{"compound": "C", "space_group": "Fd-3m", "system": "F on C's site, net spin 2 μB at charge -1 and 1 μB at charge -2", "method": "DFT-r2SCAN", "remark": "one charge would lose its carrier to a band; the carrier changes its orbital on the way; such barriers missed their lab check, and real ones can be far lower", "classical electron trapping barrier from configuration-coordinate potential energy curves, defect charge -1 before capture [eV]": 0.26, "Marcus barrier for conduction-band electron capture by the -1 charge state [eV]": 0.26}
{"compound": "Co(0001) (clean surface)", "system": "S atom (bonded to 3 Co of the surface) of reacted H2S (split into S (on Co) and 2 × H (on Co)), areal coverage of 1.19 per square nanometer", "method": "r2SCAN ΔSCF on r2SCAN+rVV10 geometries", "remark": "not checked against measurements; other products may be lower", "S 2p3/2 binding energy shift relative to S bonded to 2 H in gas-phase H₂S, with the work function of the adsorbate-free surface added [eV]": -4.38, "sulfur 2p3/2 chemical shift (initial-state part, relative to sulfur bonded to 2 H in H₂S vapour, after adding the work function of the surface without adsorbates) [eV]": 0.38, "screening contribution to the S 2p3/2 binding energy shift with respect to S bound to 2 H in gaseous H₂S, with the work function of the adsorbate-free surface added [eV]": -4.76}
{"compound": "Cu₂O(100) surface bearing 5.6 bridging OH groups per nm², representing the native oxide of copper", "system": "reaction [C4H9S]* + Ru(EtCp)2 → EtCp* + [C4H9S]Ru(EtCp) (Ru(EtCp)2 = bis(ethylcyclopentadienyl)ruthenium) at a full inhibitor layer of butanethiol (bound by BuSH + OH* → C4H9S* + H2O; 5.6 per nm²), less one molecule per cell,, cell footprint 1.43 nm², gas pressure set to 10 Pa", "method": "transition-state theory on r2SCAN+rVV10", "remark": "not checked against measurements; a structure isn't fully relaxed; a surface atom is drawn up, over an unknown barrier; from a constrained structure, not a true saddle; the final products' energy is unknown; with estimated vibrations", "lg(r_net / s⁻¹) per site, competing pathways excluded, T = 150 °C": -51.2, "lg(r_net / s⁻¹) per site, competing pathways excluded, T = 250 °C": -41.5, "lg(r_net / s⁻¹) per site, competing pathways excluded, T = 350 °C": -34.9}
{"compound": "3C-silicon carbide", "space_group": "F4̄3m", "system": "Fe_C, net charge +2, 2 unpaired e⁻, Fe relaxes off-site to a V-Fe_i-like complex, 1E20 defects/cc, no scattering by free electrons or holes", "method": "r2SCAN + T-matrix and Boltzmann transport", "remark": "this method missed its lab check on dopants that give free carriers; the defect's scattering is probably a little low; leaves out scattering by the defect's spin or reorientation", "mean defect-induced phonon scattering rate at 2 THz [ns⁻¹]": 0.53, "mean defect-induced phonon scattering rate at 3 THz [ns⁻¹]": 5.3, "mean defect-induced phonon scattering rate at 4 THz [ns⁻¹]": 200, "mean defect-induced phonon scattering rate at 6 THz [ns⁻¹]": 150, "mean defect-induced phonon scattering rate at 8 THz [ns⁻¹]": 170, "mean defect-induced phonon scattering rate at 12 THz [ns⁻¹]": 130}
{"compound": "amorphous Al₂O₃ with 7.2 OH per 100 Å² of surface", "system": "reaction C3H9OSi* + H* → C3H10OSi at a full inhibitor layer of (dimethylamino)trimethylsilane (bound by SiMe3(NMe2) + H* → SiC3H9* + C2H7N; 2.7 per nm²), lateral cell area: 1.11 nm²", "method": "transition-state theory on optB88-vdW//r2SCAN+rVV10", "remark": "r2SCAN+rVV10 missed its lab check on layers' densities and losses; one patch of a glass that a learned potential made; the slab has a lower form", "lg(r_net / s⁻¹) per site, competing pathways excluded, T = 150 °C": -1.7, "lg(r_net / s⁻¹) per site, competing pathways excluded, T = 250 °C": 2.3, "lg(r_net / s⁻¹) per site, competing pathways excluded, T = 350 °C": 5.0, "lg(r_net / s⁻¹) per site, competing pathways excluded, T = 450 °C": 6.9}
{"compound": "beta-silicon nitride", "system": "C_Si–B_Si complex, charge +1, spin 1, about Cs symmetry, nucleus: Si with 4 N at 1.70 to 1.81 Å, 1.81 Å from the atom with the most spin", "method": "r2SCAN on HSE06 geometries", "net spin within the atom's Voronoi cell [electrons]": 0.000}
{"compound": "polar orthorhombic (Pca21) HfO₂ with Ce on 6.25% of the cation sites", "system": "Hf₃₀Ce₂O₆₄ SQS (one configuration), (001) film strained biaxially by -1%, collective polarization reversal with role reversal of polar and spacer layers", "method": "DFT-PBEsol", "remark": "the same calculation in r2SCAN+rVV10 missed its lab check; real films switch at far lower fields", "intrinsic coercive field from the maximum slope of the switching path, forward [MV/cm]": 16.5, "backward intrinsic coercive field (maximum-slope estimate from the switching path) [MV/cm]": 16.5}
{"compound": "isolated system of one neutral sodium atom and one neutral iridium atom", "system": "lowest-energy state found, with respect to the isolated atoms", "method": "scalar-relativistic LDA", "remark": "not checked against measurements", "pair interaction energy at an interatomic distance of 0.6 Å [eV]": 677.8, "pair interaction energy at an interatomic distance of 0.7 Å [eV]": 394.5, "pair interaction energy at an interatomic distance of 0.8 Å [eV]": 240.7}
{"compound": "process e⁻ + Co(CO)(NO)(N₂) → Co(CO)(N₂)⁻ + NO (DEA, gas phase)", "method": "PBE0-D3(BJ)//ωB97X-D3(BJ)", "remark": "not checked against measurements", "thermochemical reaction threshold ΔE(0 K) [eV]": 0.99}
{"compound": "low-density amorphous InGaZnO₄ (4.75 g/cm³)", "system": "Ga atom (bonded to 4 O; 3.18 Å from the defect) at an O vacancy holding one H (charge +1; as H on metal; the missing O was bonded to 1 In, 1 Ga and 1 Zn; nearest metals Zn at 1.8 Å, Ga at 2.2 Å, In at 2.2 Å, Ga at 3.2 Å and Zn at 3.7 Å)", "method": "HSE06 on r2SCAN geometries", "remark": "such values missed their lab check; a learned potential made the glass", "⁷¹Ga quadrupole coupling constant (C_Q) [MHz]": 25.4}
{"compound": "third transition state in the aqueous cleavage of the Ge-Si bond of Ge(SiH3)(OH)2-SiH3 (a cluster model of SiGe) by HF2⁻ with NH4⁺", "system": "3 further explicit waters, etchant at 1 mol/L, its parts already together, associative path; at this point: H transfer", "method": "ωB97M-V/SMD//B3LYP-D4", "charge of the central Ge in Knizia's intrinsic atomic orbital scheme [e]": 1.35, "leaving-silicon IAO charge [e]": -0.09}
{"compound": "gas-phase abstraction Ru(EtCp)(dmpd) + CH3 → Ru(cyclo[C(CH2CH2)CHCHCHCH])(dmpd) + CH4", "system": "dmpd: 2,4-dimethylpentadienyl", "method": "transition-state theory with Eckart tunneling on PBE0-D3(BJ)//ωB97X-D3(BJ)", "remark": "not checked against measurements", "log₁₀[k_∞(100 °C)/(cm³ molec⁻¹ s⁻¹)]": -19.1, "log₁₀[k_∞(200 °C)/(cm³ molec⁻¹ s⁻¹)]": -18.0, "log₁₀[k_∞(300 °C)/(cm³ molec⁻¹ s⁻¹)]": -17.1, "log₁₀[k_∞(400 °C)/(cm³ molec⁻¹ s⁻¹)]": -16.6}
{"compound": "polar orthorhombic (Pca21) Hf₀.₅Zr₀.₅O₂ with Y on 6.25% of the cation sites and compensating vacancies on 1.56% of the O sites", "system": "Hf₁₅Zr₁₅Y₂O₆₃ SQS (one configuration), (111) film, in-plane strain -1% biaxial, single domain, long axis labelled 1, polarization axis labelled 3 with its sense taken from the fluorite parent", "method": "r2SCAN+rVV10", "remark": "not checked against measurements", "effective piezoelectric coefficient d33,f of a clamped film along the film normal [pm/V]": -2.63}
{"compound": "Al₂La", "space_group": "Fd3̄m", "system": "V_La", "method": "LAK + defect scattering theory", "remark": "not checked against measurements", "residual resistivity per atomic percent in the dilute limit [μΩ cm per at.%]": 35.6}
{"compound": "H₂Se(ads) on clean Ir(111)", "system": "coverage 0.98 per nm², reacted: split into Se (on Ir) and 2 × H (on Ir), 2 Se-H bonds opened", "method": "RPBE", "remark": "the same calculation in r2SCAN+rVV10 missed its lab check; other products may be lower", "energy of reactive adsorption from the gas phase, negative for exothermic adsorption [eV]": -2.60}
{"compound": "polar o-phase ZrO₂ with Ge on 6.25% of cation sites, the dopants occupying neighbouring cation planes one after another, perpendicular to the Pca2_1 c axis", "system": "Zr₃₀Ge₂O₆₄ cell at its equilibrium lattice parameters", "method": "DFT-HSE06", "remark": "not checked against measurements", "mean optical dielectric constant": 4.62}